Within ωB97M-V//r2SCAN+rVV10, the reaction OH* + N2H4 → NHNH2* + H2O (surface group's replacement) on hydroxyl-terminated β-Ga2O3(010), 5.8 terminal OH and 5.8 bridging OH per nm² (surface cell area 1.37 nm²) (remark: not checked against measurements) is found to have an adsorption energy of the reactant before it reacts (negative values mean binding) of -1.48 eV, an energy change on going from the separated reactants to the separated products of 0.64 eV, a reaction energy ΔE, separated reactants → separated products, at the most favorable site found of 0.11 eV, an E_rxn with the gaseous product still adsorbed, relative to the separated reactants of -0.30 eV and a product desorption energy of 0.95 eV. S interstitial migration in TiAlN2 [I41/amd, #141] (S on the N site with that atom kicked out in the ground state, along the fastest diffusion direction, in the (001) plane) was studied in RPBE + harmonic transition-state theory on rescaled r2SCAN geometries and vibrations (remark: not checked against measurements; the small cell strains the interstitial, raising its energy; the small cell strains the saddle, raising its energy; one saddle of the network is mostly a move of host atoms, with an assumed prefactor; a lower path may have been missed; most of the impurity would be trapped at vacancies, so a measured diffusivity would be lower), where its log10 diffusivity (m²/s, T = 100 °C) equals -50.2, its log10 diffusivity (m²/s, T = 400 °C) equals -31.0, its log10 diffusivity (m²/s, T = 800 °C) equals -22.0, its diffusion activation energy Q (from the slope of the Arrhenius plot at 400 °C) equals 3.21 eV and its log10 of the diffusion pre-exponential factor D0 (m²/s) at 400 °C equals -7.0. A Tc substitutional on Al in alpha-Al2O3 (charge -1, spin 1/2, about C3 symmetry, nucleus: O with 3 Al at 1.79 to 1.92 Å and 1 Tc at 2.07 Å, 2.07 Å from the atom with the most spin, mean of 3 alike) was studied in HSE06, where its oxygen-17 hyperfine interaction tensor eigenvalue closest to zero equals 0.66 MHz, its intermediate-magnitude principal value of the ¹⁷O hyperfine tensor equals 1.66 MHz, its ¹⁷O A-tensor eigenvalue of largest magnitude equals -8.93 MHz and its core-polarisation term of the isotropic ¹⁷O HFCC equals 1.46 MHz. yttrium-doped Hf0.25Zr0.75O2 in the polar Pca2_1 phase, Y on 6.25% of cation sites with compensating V_O on 1.56% of O sites (fully relaxed, one Zr23Hf7Y2O63 SQS, uniform switching through the tetragonal P4_2/nmc structure) was studied in HSE06 on r2SCAN+rVV10 geometries, where its calculated band-gap energy (at the transition state) equals 5.27 eV. A defect pair of a S substitutional on As and a Si substitutional on Ga in GaAs (charge 0, C3v symmetry, local vibrational mode: the 2nd highest of 3, shared by the defect's S and Si, 2-fold degenerate) was studied in r2SCAN, where its harmonic vibrational wavenumber equals 322 cm⁻¹, its harmonic mode frequency ω (64-site supercell, Brillouin zone sampled at one point) equals 325 cm⁻¹, its vibrational frequency in the harmonic approximation with the defect's sulfur-32 replaced by sulfur-34 equals 318 cm⁻¹ and its harmonic wavenumber for ²⁸Si → ³⁰Si isotopic substitution at the Si atom of the defect equals 315 cm⁻¹. A defect pair of a N substitutional on O and a N substitutional on O in C-type Y2O3 (charge +3, spin 1/2, about C1 symmetry, nucleus: Y with 4 O at 2.15 to 2.19 Å and 2 N at 2.42 Å, 2.42 Å from the atom with the most spin) was studied in DD-PBE0 on HSE06 geometries, where its spin density integrated over the atom's Voronoi cell equals 0.043 electrons. Within transition-state theory with Eckart tunneling on r2SCAN-D4//ωB97X-D3(BJ), the gas-phase silylation reaction ZnCl2 + Si2Cl6 → Zn(SiCl3)Cl + SiCl4 (remark: not checked against measurements) is found to have a log₁₀[k∞(100 °C)/(cm³ molec⁻¹ s⁻¹)] of -34.2, a log₁₀[k∞(200 °C)/(cm³ molec⁻¹ s⁻¹)] of -30.0, a log₁₀[k∞(300 °C)/(cm³ molec⁻¹ s⁻¹)] of -27.1 and a log₁₀[k∞(400 °C)/(cm³ molec⁻¹ s⁻¹)] of -25.2. Within HSE06, Ga on Al's site next to Mg on Al's site in wurtzite AlN [P63mc] (charge 0, spin 1/2, about Cs symmetry, nucleus: N with 4 Al at 1.89 to 1.90 Å, 2.9 Å from the atom with the most spin, mean of 2 alike) is found to have a ¹⁴N isotropic hyperfine coupling constant of 2.71 MHz, a ¹⁴N dipolar HFCC A_dip (A∥ = A_iso + 2A_dip) of 3.06 MHz, a ¹⁴N quadrupole coupling constant e²qQ/h of 0.34 MHz, an asymmetry parameter η of 0.26, a spin density integrated over the atom's Voronoi cell of 0.054 electrons and a local s-channel spin population (PAW-sphere projection) of 0.002 electrons.